DFT results

Task: estimate the scalar-relativistic MP2 result for an isolated system of one neutral gallium atom and one neutral selenium atom (energies in the center-of-mass system, collision at zero impact parameter, lowest state found) (remark: not checked against measurements).
Answer: distance of closest approach r_0 at E = 1 eV 1.678 Å, distance of closest approach r_0 at E = 3 eV 1.613 Å, distance of closest approach r_0 at E = 10 eV 1.468 Å, distance of closest approach r_0 at E = 30 eV 1.268 Å, distance of closest approach r_0 at E = 100 eV 1.014 Å and distance of closest approach r_0 at E = 300 eV 0.802 Å

Task: estimate the scalar-relativistic Hartree-Fock result for an isolated pair of neutral P and Kr atoms (lowest electronic state found, head-on collision, by centre-of-mass energy) (remark: not checked against measurements).
Answer: distance of closest approach r_0 at E = 1000 eV 0.518 Å and distance of closest approach r_0 at E = 3000 eV 0.3398 Å

Task: estimate the scalar-relativistic Hartree-Fock result for an isolated pair of neutral Sn and Ir atoms (lowest electronic state found, head-on collision, by centre-of-mass energy) (remark: not checked against measurements).
Answer: distance of closest approach r_0 at E = 1000 eV 0.754 Å and distance of closest approach r_0 at E = 3000 eV 0.555 Å

Task: estimate the scalar-relativistic ωB97M-V result for an isolated system of one neutral aluminum atom and one neutral gallium atom (energies in the center-of-mass system, collision at zero impact parameter, lowest state found) (remark: not checked against measurements).
Answer: distance of closest approach r_0 at E = 1000 eV 0.4616 Å and distance of closest approach r_0 at E = 3000 eV 0.3071 Å